r2SCAN predicts that MnHfF6 (#148) has a net moment of 0.62 μB/atom.

HSE06 predicts that Cs2PbSe2O8 (#166) has a calculated smallest direct gap of 5.605 eV.